Al4V2Sc [I4/mmm], 8 GPa; PBEsol+DMFT; largest screened d-shell local moment in the paramagnetic phase 0.262 μB; max. instantaneous d moment 1.927 μB; quasi-particle mass in units of the bare band mass 1.248
NbTiPbBaO6 [I4/mmm], 3 GPa; PBEsol+DMFT; largest screened d-shell local moment in the paramagnetic phase 0.150 μB; max. instantaneous d moment 1.453 μB; quasi-particle mass in units of the bare band mass 1.222
cubic CaVO3 [Pm-3m]; PBEsol+DMFT; largest screened d-shell local moment in the paramagnetic phase 0.354 μB; max. instantaneous d moment 1.570 μB; quasi-particle mass in units of the bare band mass 1.583
Co2Ta [Fd-3m], (001) biaxial strain, ε = +0.75%; PBEsol+DMFT; largest screened d-shell local moment in the paramagnetic phase 0.236 μB; max. instantaneous d moment 1.483 μB; quasi-particle mass in units of the bare band mass 1.376
Au2PtMn [P4/mmm]; PBEsol+DMFT (remark: not the ground state); largest screened d-shell local moment in the paramagnetic phase 4.060 μB; max. instantaneous d moment 4.135 μB
VZr4S6Se4 [P3m1]; PBEsol+DMFT; largest screened d-shell local moment in the paramagnetic phase 1.245 μB; max. instantaneous d moment 2.048 μB; quasi-particle mass in units of the bare band mass 2.175
ZnFe6Ge [P4/mmm]; PBEsol+DMFT; largest screened d-shell local moment in the paramagnetic phase 1.871 μB; max. instantaneous d moment 2.358 μB
PdPtCoFe [Pmmm]; PBEsol+DMFT; largest screened d-shell local moment in the paramagnetic phase 2.750 μB; max. instantaneous d moment 2.921 μB
IrV9 [C2/m]; PBEsol+DMFT; largest screened d-shell local moment in the paramagnetic phase 0.257 μB; max. instantaneous d moment 1.891 μB; quasi-particle mass in units of the bare band mass 1.276
PtCr8 [I4/mmm]; PBEsol+DMFT; largest screened d-shell local moment in the paramagnetic phase 0.235 μB; max. instantaneous d moment 1.965 μB; quasi-particle mass in units of the bare band mass 1.270
MoVPtS6 [Cm], 2 GPa; PBEsol+DMFT; largest screened d-shell local moment in the paramagnetic phase 0.201 μB; max. instantaneous d moment 1.775 μB; quasi-particle mass in units of the bare band mass 1.126
Ru3HfC [Pm-3m], (110) biaxial strain, ε = -1.6%; PBEsol+DMFT; largest screened d-shell local moment in the paramagnetic phase 0.075 μB; max. instantaneous d moment 1.517 μB; quasi-particle mass in units of the bare band mass 1.167
Au2Cr [Pnma], 12 GPa; PBEsol+DMFT; largest screened d-shell local moment in the paramagnetic phase 4.213 μB; max. instantaneous d moment 4.316 μB
AuPd6Fe [P4/mmm]; PBEsol+DMFT; largest screened d-shell local moment in the paramagnetic phase 3.067 μB; max. instantaneous d moment 3.170 μB
Al2Cr5C3 [R-3m]; PBEsol+DMFT; largest screened d-shell local moment in the paramagnetic phase 0.689 μB; max. instantaneous d moment 2.046 μB; quasi-particle mass in units of the bare band mass 1.593
Al3Fe2Mn [Cmmm]; PBEsol+DMFT; largest screened d-shell local moment in the paramagnetic phase 2.439 μB; max. instantaneous d moment 2.824 μB